DFT results

Within LAK on r²SCAN geometries, a Ga atom (bonded to 4 O; 3.73 Å from the defect) at an O vacancy (charge +2; the missing O was bonded to 1 Ga and 2 Zn; nearest metals Ga at 2.0 Å, Ga at 3.0 Å, Zn at 3.0 Å, Zn at 3.0 Å and Ga at 3.1 Å) in amorphous phase of InGaZnO₄ (270 K/ps quench) (remark: such values missed their lab check; a learned potential made the glass; includes a lasting rearrangement of the glass) is found to have a C_Q (e²qQ/h) of ⁷¹Ga of -9.7 MHz.